Meep, on r²SCAN gives LuHfN2 in R-3m, #166 a wire-grid extinction ratio at 365 nm of 6.0 dB and a wire-grid transmittance at 365 nm of 78 %.
Meep, on r²SCAN gives Zr2CuSi4 in Cmcm a wire-grid extinction ratio at 365 nm of 36.4 dB and a wire-grid transmittance at 365 nm of 64 %.